Computed values

PdZr3S (Cmcm) by r²SCAN -> shortest Zr–S distance 2.50 Å, shortest Zr–Pd distance 2.75 Å